At the TASK level, an O vacancy with added N near the interface of amorphous SiO2 on amorphous InGaZnO4 (0.3 Å into the amorphous SiO2 from interface 1) (remark: one site in one model; shallow levels aren't counted; includes a wider rearrangement of the stack) shows a stable charge with the Fermi level at the VBM of amorphous InGaZnO4 of 3 e and a stable charge with the Fermi level at the CBM of amorphous InGaZnO4 of -1 e.